HSE06+rVV10 on r2SCAN+rVV10 geometries run on one Bi atom on free-standing monolayer h-BN with a four-atom hole (one N and its three neighbours) (remark: the same calculation in r2SCAN+rVV10 missed its lab check) finished: binding strength at the deepest site, measured from the isolated atom (positive if bound) = 6.55 eV, transition-state energy relative to the isolated atom, for passage through the sheet = -6.41 eV, energy relative to an adatom on the pristine sheet at its deepest site = -6.36 eV, transition-state energy of through-layer migration, adatom on the pristine layer as reference = -6.22 eV
r2SCAN+rVV10 run on one Sc atom on free-standing monolayer h-BN with a four-atom hole (one B and its three neighbours) (remark: this method missed its lab check) finished: binding strength at the deepest site, measured from the isolated atom (positive if bound) = 2.99 eV, lowest-energy-site energy with respect to bulk scandium = 1.20 eV, energy relative to an adatom on the pristine sheet at its deepest site = -2.34 eV
r2SCAN run on Ru (space group P63/mmc, no. 194), interstitial H paired with Al substituting for Ru, 3.28 Å pair in a 96-site cell, 3 host atoms common to both first shells, H–Ru coordination number 6 (remark: not checked against measurements) finished: binding energy (positive for attraction) = 0.063 eV
r2SCAN+rVV10 run on one K atom on free-standing monolayer h-BN with a divacancy (remark: this method missed its lab check) finished: binding strength at the deepest site, measured from the isolated atom (positive if bound) = 3.82 eV, transition-state energy relative to the isolated atom, for passage through the sheet = 1.03 eV, lowest-energy-site energy with respect to bulk potassium = -2.90 eV, ΔE_TS for passing through the sheet (ref. bulk K) = 1.95 eV, energy relative to an adatom on the pristine sheet at its deepest site = -3.62 eV, transition-state energy of through-layer migration, adatom on the pristine layer as reference = 1.22 eV
PBEsol on rescaled r2SCAN geometries run on Cu (space group Fm-3m, no. 225), interstitial O paired with Ru substituting for Cu, 108-atom host supercell (remark: not checked against measurements) finished: E_bind for the most energetically favourable geometry found (positive if bound) = 0.044 eV
HSE06+rVV10 on r2SCAN+rVV10 geometries run on single Na atom on free-standing monolayer 1H-MoSe2 with a V_MoSe3 vacancy complex (one Mo and three neighbouring Se, cut from the upper face) (remark: the same calculation in r2SCAN+rVV10 missed its lab check) finished: binding strength at the deepest site, measured from the isolated atom (positive if bound) = 2.42 eV, transition-state energy relative to the isolated atom, for passage through the sheet = -1.40 eV, energy relative to an adatom on the pristine sheet at its deepest site = -1.26 eV, transition-state energy of through-layer migration, adatom on the pristine layer as reference = -0.24 eV
r2SCAN+rVV10 run on single Pt adatom on free-standing pristine monolayer h-BN under 6% biaxial tensile strain (remark: this method missed its lab check) finished: binding strength at the deepest site, measured from the isolated atom (positive if bound) = 2.19 eV, transition-state energy relative to the isolated atom, for passage through the sheet = 1.36 eV, lowest-energy-site energy with respect to bulk platinum = 3.92 eV, ΔE_TS for passing through the sheet (ref. bulk Pt) = 7.47 eV
r2SCAN run on Al (space group Fm-3m, no. 225), Ru-F complex (substitutional Ru and off-center substitutional F on two Al sites), 108-atom host supercell (remark: this method missed its lab check on indium's pairs in Cu and Ag; may include binding to the vacancy beside F; may not be converged with the k-mesh) finished: E_bind for the most energetically favourable geometry found (positive if bound) = 0.138 eV
rev-vdW-DF2 on r2SCAN+rVV10 geometries run on single Co atom on suspended graphene with a hexavacancy (one C6 ring missing) whose 6 rim atoms are each saturated with one H (remark: the same calculation in r2SCAN+rVV10 missed its lab check) finished: binding strength at the deepest site, measured from the isolated atom (positive if bound) = 1.17 eV, transition-state energy relative to the isolated atom, for passage through the sheet = -0.55 eV, energy relative to an adatom on the pristine sheet at its deepest site = -0.39 eV, transition-state energy of through-layer migration, adatom on the pristine layer as reference = 0.23 eV
rev-vdW-DF2 run on single Sb atom on suspended single-layer 1H-TaS2 with one V_S in the top face (remark: the same calculation in r2SCAN+rVV10 missed its lab check) finished: binding strength at the deepest site, measured from the isolated atom (positive if bound) = 2.88 eV, transition-state energy relative to the isolated atom, for passage through the sheet = 1.10 eV, lowest-energy-site energy with respect to bulk antimony = 0.04 eV, ΔE_TS for passing through the sheet (ref. bulk Sb) = 4.03 eV, energy relative to an adatom on the pristine sheet at its deepest site = -0.42 eV, transition-state energy of through-layer migration, adatom on the pristine layer as reference = 3.56 eV
rev-vdW-DF2 on r2SCAN+rVV10 geometries run on single iron atom on free-standing graphene with a divacancy whose 4 rim atoms alternate N, O, N, ... (remark: the same calculation in r2SCAN+rVV10 missed its lab check) finished: binding strength at the deepest site, measured from the isolated atom (positive if bound) = 3.92 eV, energy relative to an adatom on the pristine sheet at its deepest site = -3.37 eV
RPBE on r2SCAN+rVV10 geometries run on one Sn atom on free-standing graphene with a Stone-Wales defect (remark: the same calculation in r2SCAN+rVV10 missed its lab check) finished: binding strength at the deepest site, measured from the isolated atom (positive if bound) = 0.72 eV, transition-state energy relative to the isolated atom, for passage through the sheet = 5.83 eV, energy relative to an adatom on the pristine sheet at its deepest site = -0.75 eV, transition-state energy of through-layer migration, adatom on the pristine layer as reference = 5.80 eV